First-principles data

GGA-PBEsol gives IrNi4 [Immm] a net magnetic moment μ of 0.33 Bohr magnetons per atom. When unstrained CeNi (Cmcm) is measured, the band gap is 0 eV (a metal, no gap). MGGAC predicts that CeNi [Cmcm] (+0.5% uniaxial strain along [010]) has a computed bandgap energy of 0.00 eV. HSE06 hybrid DFT gives HfPtS2Se2 [Cm] a computed smallest valence-to-conduction band gap at the same k-point of 1.474 eV. r2SCAN meta-GGA predicts that Pt4NiGa [Cmmm] (spins alternating (110) planes) has a density of states within about 0.4 eV of the Fermi energy of 0.675 states/eV per atom and a largest local spin magnetic moment μ_spin of 0.785 μB. GGA-PBEsol gives NpFe2Si2 [I4/mmm] (ε_biax = +4.5% in the (001) plane) a net magnetic moment μ of 0.55 Bohr magnetons per atom. PET-MAD-S 1.6 (machine-learned potential) gives AuAlS2 [P42/m] (remark: without LO-TO splitting) a highest phonon wavenumber at q = 0 (without LO–TO splitting) of 509 cm^-1. TASK predicts that argyrodite Li6PO5Br has a computed smallest valence-to-conduction band gap at the same k-point of 8.215 eV. PET-OMat-S (machine-learned potential) gives HfZrTa2N4 [R3m] a softest optical mode frequency at q = 0 (negative if unstable) of 83.19 cm^-1. HSE06 hybrid DFT gives MoCo2PtSi5 [Cm] (remark: doubtful: it includes the strain energy of another functional's geometry) a formation energy from the elements of -0.33 eV/atom. GGA-PBEsol gives Ca2Ni6Cu3Ag [Imm2] (-1.5% axial strain in the [001] direction) a mean atomic volume of 14.0 Å3/atom. SevenNet-0 (machine-learned potential) gives SrMg2Ti2O7 [Cm] (Cm ordering, 50% unlike pairs) a K_0 of 130 GPa. r2SCAN+rVV10 predicts that Rb2MnBr4 [I4/mmm] (remark: not the ground state) has a formation energy from the elements of -1.87 eV/atom. r2SCAN+rVV10 gives MoSiO2 [P3m1] (at 4 GPa) a volumetric strain of -3.370 %. GGA-PBEsol predicts that TcPt3O6 [Cmmm] (ε_biax = -3% in the (010) plane) has a computed bandgap energy of 0.00 eV. PET-OMat-S (machine-learned potential) gives CsSnH [P21/m] a polycrystalline shear modulus in the Voigt-Reuss-Hill approximation of 6.43 GPa, a polycrystalline Young's modulus (Hill) of 16.01 GPa, a Hill-averaged Poisson ratio of 0.244, an aggregate compressional wave velocity V_P of 2.190 km/s, a polycrystalline transverse sound velocity of 1.273 km/s and a Debye temperature from elastic constants of 128.3 K. r2SCAN meta-GGA predicts that In3Al2As3Sb2 [Imm2] has a mean atomic volume of 28.7 Å3/atom. HSE12 predicts that NbW3Se7Te [P3m1] has a density of states within about 0.4 eV of the Fermi energy of 0.187 states/eV per atom. optB88-vdW predicts that OsTlBr6 [R-3m] (+1.5% uniaxial strain along [11-20]) has a largest local spin magnetic moment μ_spin of 1.619 μB. WC gives WRu5Al4 [P4/mmm] (at 5 GPa) a density of states within about 0.2 eV of the Fermi energy of 0.722 states/eV per atom. r2SCAN meta-GGA gives Sn7Ge4Si [P3m1] a computed bandgap energy of 0.00 eV. GGA-PBEsol gives BaCdTiSe4 [P21/m] (+2% biaxial strain in (100), no Poisson relaxation) a hole effective mass m_h* harmonically averaged over directions of 0.923 mₑ, an E(ε) − E(0) of 3.623 meV per atom and an average in-plane stress (tensile positive) of 1.022 GPa. HSE12s gives Sc6C [P-31m] a computed bandgap energy of 0.00 eV. GGA-PBEsol gives FeCo5Al4 [P4/mmm] (at 5 GPa) a density of states within about 0.2 eV of the Fermi energy of 0.475 states/eV per atom, a spin polarization near the Fermi level of 6.64 % and a largest local spin magnetic moment μ_spin of 2.736 μB. r2SCAN meta-GGA predicts that NbV5 [P-3m1] (uniaxial ε_[0001] = +2%, ε_⊥ = 0) has a density of states within about 0.2 eV of the Fermi energy of 1.622 states/eV per atom, an E(ε) − E(0) of 4.019 meV per atom and a uniaxial stress σ (positive in tension) of 4.254 GPa.